DFT results

r2SCAN+U run on Ga₂MnO₄ (110) surface [Fd-3m], terminated by a half-occupied layer of Ga, with O beneath finished: surface energy = 2.02 J/m2
r2SCAN run on In₂ScZr (100) surface [P4/mmm], terminated by a half-occupied layer of In, with ScZr beneath finished: surface energy = 1.41 J/m2
r2SCAN run on tetragonal As₂BaZn₂ (001) surface, terminated by a half-occupied layer of Ba, with As beneath finished: surface energy = 0.53 J/m2
r2SCAN run on C15 YFe2 [Fd-3m], (100) surface, ending in half a plane of Y over 2 Fe finished: surface energy = 1.54 J/m2
r2SCAN run on beta-Fe₂O₅P (001) surface, terminated by a half-occupied layer of Fe, with 2 O beneath finished: surface energy = 0.89 J/m2
r2SCAN run on hexagonal Si₂Y (10-11) surface, Si-terminated, with Y beneath finished: surface energy = 0.61 J/m2
r2SCAN run on chalcopyrite As₂MgSi (101) surface, terminated by a half-occupied layer of As, with Mg beneath finished: surface energy = 0.93 J/m2
r2SCAN run on B₄NbV₂ (011) surface [Immm], B-terminated, with B and V beneath finished: surface energy = 3.83 J/m2
r2SCAN+U run on fenaksite (FeKNaO₁₀Si₄), (001)-oriented surface, O-terminated, with O and NaFe beneath finished: surface energy = 0.72 J/m2
r2SCAN run on FeB-type CuY (001) surface, CuY-terminated, with CuY beneath finished: surface energy = 1.25 J/m2
r2SCAN+rVV10 run on BaTm2S4 [Pnma], (100) surface, ending in Ba over S finished: surface energy = 0.86 J/m2
r2SCAN run on MgF2 [Pbcn], (001) surface, ending in F over Mg finished: surface energy = 0.90 J/m2
r2SCAN run on hcp Sc [P63/mmc], (0001) surface, ending in Sc over Sc finished: surface energy = 1.29 J/m2
r2SCAN+rVV10 run on Er(OH)2Cl [P21/m], (10-1) surface, ending in Cl (out of OCl) over Er, O (out of OCl) and H finished: surface energy = 0.85 J/m2
r2SCAN run on LaIrIn4 [Cmcm], (112) surface, ending in In over Ir finished: surface energy = 0.94 J/m2
r2SCAN run on CaGa₄Ni (010) surface [Cmcm], terminated by a half-occupied layer of Ga, with Ga beneath finished: surface energy = 1.02 J/m2